{"compound": "Mg4BaSrSb4", "space_group": "P2/m, no. 10", "method": "DFT-PBEsol", "average Ba-site bond length (6 nearest neighbors) [angstrom]": 3.442}
{"compound": "HfLa2BaO6", "space_group": "P21/c, no. 14", "method": "DFT (LDA)", "average Ba-site bond length (6 nearest neighbors) [angstrom]": 2.626}